Calculations on a (10-1)-oriented surface of sodium yttrium bromide (#14) (top layer Br, then Br) with r2SCAN+rVV10 yield a surface energy per unit area of 0.28 J/m^2.

With HSE06, we obtain for a (311)-oriented surface of half-Heusler ErPtSb (top layer Er, then Sb, from the bulk band edges) (remark: 4f levels left out) a CBM depth below vacuum of 2.31 eV.

With HSE06, we obtain for the Li<sub>Al</sub>–Sc<sub>Al</sub> center in aluminium nitride a pair binding energy (> 0 is attractive) for Fermi level at the valence band maximum of 0.06 eV, a pair binding energy (> 0 is attractive) for Fermi level in the middle of the gap of 0.13 eV, a pair binding energy (> 0 is attractive) for Fermi level at the conduction band minimum of 0.13 eV and a pair binding energy (> 0 is attractive) for neutral defects of 0.10 eV.

With r2SCAN with HSE06 band edges, we obtain for Nd on Bi's site in BaBiSbO6 (P-31c) (remark: 4f levels left out) a double acceptor level (-1/-2) above E<sub>v</sub> of 2.37 eV and a double acceptor level (-1/-2) below E<sub>c</sub> of 0.99 eV.

With r2SCAN, we obtain for the (111) surface of UB12 (Fm-3m) (ending in 3 B over U) a work function of 4.70 eV. When UB12 (Fm-3m) is measured, the work function is 2.96 eV (298 K).

With r2SCAN, we obtain for blossite (copper divanadate) a net magnetic moment μ of 0.00 μ_B/atom.

With DD-RSH-CAM, we obtain for vanadium on the Mg site in columbite-type magnesium metavanadate (#60) a double acceptor level (-1/-2) above E<sub>v</sub> of 3.06 eV and a double acceptor level (-1/-2) below E<sub>c</sub> of 1.43 eV.

With r2SCAN, we obtain for a (011)-oriented surface of AlGaSn<sub>2</sub>Sr<sub>3</sub> (#44) (top layer Sr, then Sn and Ga) a work function of 2.61 eV.